formula & symmetry & case & theory & result & measured \\
\hline
copper gallium aluminum telluride (Cu2GaAlTe4) & I-4, no. 82 & - & r²SCAN & unit cell dimension a 6.041 Å; unit cell dimension c 12.00 Å & - \\
red lead (Pb3O4) & - & B_O center (site 1 of 2), 1 out of 16 & r²SCAN & unit cell dimension a 8.926 Å; unit cell dimension c 6.697 Å; ⟨d⟩ from the doped site to its 3 NNs 2.423 Å; change in cell volume per atom 1.508 % & - \\
Ti5TaAl6 intermetallic & Cmmm, no. 65 & substitutional vanadium impurity at the Ti site (next to 8 Al, 1 Ta and 3 Ti), 1 out of 15 & r²SCAN & unit cell dimension a 5.606 Å; b 8.140 Å; unit cell dimension c 8.417 Å; ⟨d⟩ from the doped site to its 12 NNs 2.801 Å; change in cell volume per atom -0.721 % & - \\
AgIn6Au5Sn3 intermetallic & P1, no. 1 & Ga_In center (site 1 of 6), 1 out of 12 & PBEsol & unit cell dimension a 4.580 Å; b 7.969 Å; unit cell dimension c 10.36 Å; ⟨d⟩ from the doped site to its 10 NNs 3.050 Å; change in cell volume per atom -0.939 % & - \\
C1 N1 Nb1 Ta1 & P3m1, no. 156 & Pb_Ta center (next to 6 C), 1 out of 12 & r²SCAN & unit cell dimension a 3.040 Å; unit cell dimension c 16.56 Å; ⟨d⟩ from the doped site to its 6 NNs 2.358 Å; change in cell volume per atom 1.517 % & - \\
francium scandium selenide (FrScSe2) & P63/mmc, no. 194 & - & HSE06 & unit cell dimension a 4.064 Å; unit cell dimension c 16.75 Å; crystal density 5.904 g cm⁻³; nearest-neighbor distance averaged over all atoms 2.970 Å; shortest nearest-neighbor distance 2.758 Å & - \\
Co2Pd intermetallic & I4/mmm, no. 139 & - & PBEsol & unit cell dimension a 2.607 Å; unit cell dimension c 10.51 Å & - \\
Bi2 S3 Sb2 Te3 & - & Pb_Bi center in a sheet, 1 out of 4 & r²SCAN & unit cell dimension a 4.131 Å; b 7.170 Å; thickness t measured between outermost atomic centres 7.910 Å; ⟨d⟩ from the doped site to its 6 NNs 3.080 Å; per-atom area change ΔA/A0 0.214 % & - \\
Au2CuZn4 & R-3m & - & r²SCAN & unit cell dimension a 4.302 Å; unit cell dimension c 20.65 Å; crystal density 10.82 g cm⁻³; nearest-neighbor distance averaged over all atoms 2.586 Å; shortest nearest-neighbor distance 2.576 Å & - \\
Ge5 Te6 & C2/m, no. 12 & - & r²SCAN & unit cell dimension a 7.118 Å; b 12.61 Å; unit cell dimension c 7.173 Å; crystal density 6.171 g cm⁻³; nearest-neighbor distance averaged over all atoms 2.828 Å; cell angle beta (conventional cell) 109.3 degrees & - \\
TaSnS3Se & P3m1 & N substituting for S (site 2 of 3), 1 in 12 & r2SCAN+D3(BJ) & unit cell dimension a 3.516 Å; unit cell dimension c 11.70 Å; ⟨d⟩ from the doped site to its 3 NNs 2.119 Å; change in cell volume per atom -4.100 % & - \\
Cd1 Se2 Te3 Zn4 & Cm, no. 8 & Sb_Te center (site 1 of 3), x_Sb = 5.56% & r²SCAN & unit cell dimension a 22.12 Å; b 4.224 Å; unit cell dimension c 6.074 Å; ⟨d⟩ from the doped site to its 4 NNs 2.592 Å; change in cell volume per atom -0.106 % & - \\
MoPd9Ag2 & P4/mmm & Mg substituting for Ag, 1 in 4 & r²SCAN & unit cell dimension a 3.926 Å; unit cell dimension c 11.86 Å; ⟨d⟩ from the doped site to its 12 NNs 2.800 Å; change in cell volume per atom -0.282 % & - \\
AlB2-type MgB2 & P6/mmm, no. 191 & Be_Mg center, 1 out of 24 & r²SCAN & unit cell dimension a 3.064 Å; unit cell dimension c 3.514 Å; ⟨d⟩ from the doped site to its 12 NNs 2.522 Å; change in cell volume per atom -0.163 % & - \\
zinc indium selenide (ZnIn2Se4) & Cm, no. 8 & - & rev-vdW-DF2 & unit cell dimension a 7.054 Å; b 4.073 Å; unit cell dimension c 13.24 Å; crystal density 5.421 g cm⁻³; nearest-neighbor distance averaged over all atoms 2.587 Å; average distance from Se to its 3 nearest neighbors 2.637 Å & ZnIn2Se4 (defect chalcopyrite, I-4): density 5.44 g/cm³ \\
nickel zinc nitride (Ni6Zn2N) & P4/mmm, no. 123 & Mg_Zn center, 1 out of 8 & r²SCAN & unit cell dimension a 3.693 Å; unit cell dimension c 7.045 Å; ⟨d⟩ from the doped site to its 12 NNs 2.611 Å; change in cell volume per atom 0.611 % & - \\
YbCr4Al8 intermetallic & I4/mmm, no. 139 & - & PBEsol & unit cell dimension a 8.806 Å; unit cell dimension c 5.028 Å & - \\
Sr2CaLaIr intermetallic & P4/mmm, no. 123 & - & r²SCAN & unit cell dimension a 6.067 Å; unit cell dimension c 5.507 Å & - \\
strontium ruthenium zinc oxide (Sr2RuZnO6) & C2/m, no. 12 & K_Sr center, 1 out of 8 & r²SCAN & unit cell dimension a 9.629 Å; b 5.558 Å; unit cell dimension c 5.612 Å; ⟨d⟩ from the doped site to its 12 NNs 2.851 Å; change in cell volume per atom -0.045 % & - \\
indium aluminum telluride (InAlTe3) & Cc, no. 9 & - & r²SCAN & unit cell dimension a 7.474 Å; b 13.20 Å; unit cell dimension c 7.399 Å & - \\
tungsten molybdenum carbide (W2Mo5C7) & P-6m2, no. 187 & Si_C center (site 2 of 4), x_Si = 4.76% & r²SCAN & unit cell dimension a 2.930 Å; unit cell dimension c 19.94 Å; ⟨d⟩ from the doped site to its 6 NNs 2.347 Å; change in cell volume per atom 2.187 % & - \\
tantalum tungsten vanadium sulfide (TaWV2S8) & P-6m2, no. 187 & Cl_S center (site 4 of 4), 1 out of 24 & rVV10 & unit cell dimension a 3.256 Å; unit cell dimension c 24.21 Å; ⟨d⟩ from the doped site to its 3 NNs 2.546 Å; change in cell volume per atom -0.892 % & - \\
indium gallium arsenide (In5Ga2As7) & P1, no. 1 & - & r²SCAN & unit cell dimension a 4.226 Å; b 7.323 Å; unit cell dimension c 12.70 Å & - \\
C8 Si7 Ti1 & P3m1, no. 156 & - & r²SCAN & unit cell dimension a 3.100 Å; unit cell dimension c 20.49 Å & - \\